First-principles data

## rhombohedral In5P4As (R3m, no. 160), +2.25% shear strain between [0001] and [1-100]
PBEsol results
energy relative to the unstrained cell: 1.126 meV/atom
shear stress: 0.605 GPa

## ZnSbAsO (P4/nmm), at 12 GPa
PBEsol results
volume: 14.9 Å³/atom

## hexagonal CaKCO3F (P-6m2, no. 187), +2% biaxial strain in the (0001) plane, other dimensions held
PBE results
energy relative to the unstrained cell: 3.530 meV/atom
mean in-plane stress, positive in tension: 2.206 GPa

## tetragonal ZrHfGe2O8 (P-4m2, no. 115), on the lattice of HfZrTi2O8
PBEsol results
remark: without LO-TO splitting
highest zone-center phonon: 693 cm-1

## trigonal V2Ta2Ba5O15 (P-3m1, no. 164)
PBE+U results
lattice constant a: 5.741 Å
lattice constant c: 11.83 Å

## orthorhombic Al2InN3 (Cmc2_1, no. 36)
PET-OMat-S (machine-learned potential) results
elastic Debye temperature: 657.1 K

## HfWO4 (Pmn21)
r²SCAN results
density of states within about 0.4 eV of the Fermi level: 0.351 states/eV per atom

## orthorhombic AlInPSb (Pmm2, no. 25), +2.25% uniaxial strain along [100]
PBEsol results
lattice constant a: 4.300 Å
lattice constant b: 4.270 Å
lattice constant c: 5.935 Å
density: 4.488 g/cm³
mean distance to the nearest neighbour: 2.534 Å
shortest distance from Al to its first shell of neighbours: 2.459 Å

## Cu3VSeS3 (R3m), +2.25% biaxial strain in the (0001) plane
r²SCAN results
lattice constant a: 7.924 Å
lattice constant c: 9.051 Å
density: 4.218 g/cm³
mean distance to the nearest neighbour: 2.246 Å
shortest distance from Cu to its first shell of neighbours: 2.272 Å
longest distance from Cu to its first shell of neighbours: 2.761 Å

## rhombohedral TiNaNBr (R3m, no. 160), +3% biaxial strain in the (0001) plane
optB86b-vdW results
volume: 16.8 Å³/atom

## rhombohedral WTiCP (R3m, no. 160), +1.2% biaxial strain in the (10-10) plane
PET-MAD-S 1.6 (machine-learned potential) results
energy relative to the unstrained cell: 4.406 meV/atom
mean in-plane stress, positive in tension: 4.451 GPa

## trigonal AlGa2As3 (P3m1, no. 156), +1.6% biaxial strain in the (0001) plane
GFN1-xTB (tight binding) results
energy relative to the unstrained cell: 4.131 meV/atom
mean in-plane stress, positive in tension: 1.765 GPa

## monoclinic AlGa5As6 (Cm, no. 8)
PET-OMat-S (machine-learned potential) results
lowest optical phonon at the zone centre (negative if imaginary): 55.85 cm⁻¹

## TaHfC2 (P4/mmm)
PBE results
density: 13.47 g/cm³
mean distance to the nearest neighbour: 2.270 Å
lattice constant a: 3.226 Å
lattice constant c: 4.541 Å
mean distance from the Hf site to its 6 nearest neighbours: 2.278 Å
measured: Ta0.5Hf0.5C (alloy, rock salt, Fm-3m): density = 13.6 g/cm³ (X-ray diffraction)

## rhombohedral Al2Ga3As4Sb (R3m, no. 160), -1.6% biaxial strain in the (0001) plane
GFN1-xTB (tight binding) results
energy relative to the unstrained cell: 4.684 meV/atom
mean in-plane stress, positive in tension: -2.014 GPa

## orthorhombic TiWO4 (Cmmm, no. 65), at 8 GPa
r²SCAN results
density of states within about 0.2 eV of the Fermi level: 0.563 states/eV per atom

## tetragonal Cu7Ag2Ni3 (P-4m2, no. 115)
AM05 results
remark: doubtful
density of states within about 0.4 eV of the Fermi level: 0.570 states/eV per atom

## Mo3Ag (P2/m), -1.5% uniaxial strain along [100]
LDA results
longest distance from Mo to its first shell of neighbours: 3.115 Å
mean transverse strain: 0.637 %

## CaBa3O8 (R-3)
LDA results
remark: doubtful
formation energy: -2.13 eV/atom

## BaSrCl4 (P4/mmm)
PBE results
remark: doubtful
hole mass (harmonic mean over directions): 1.123 m_e

## monoclinic NiCoGeSi (P2_1, no. 4), -1.5% biaxial strain in the (010) plane
PBE results
density of states within about 0.2 eV of the Fermi level: 0.448 states/eV per atom

## hexagonal ReTe2 (rhenium ditelluride) (P6_3/mmc, no. 194)
PET-OMat-S (machine-learned potential) results
remark: doubtful: it includes the strain energy of another functional's geometry
formation energy: 0.17 eV/atom

## orthorhombic NbPF (Cmmm, no. 65), -3.6% uniaxial strain along [010], other dimensions held
PET-MAD-S 1.6 (machine-learned potential) results
energy relative to the unstrained cell: 26.42 meV/atom
uniaxial stress, positive in tension: -15.15 GPa

## α-quartz SiO2 (P3221), +2.4% biaxial strain in the (0001) plane, other dimensions held
PBE results
static dielectric constant: 4.5
measured: unstrained SiO2 (hexagonal, P3121): static permittivity = 4.5 (at 1 MHz)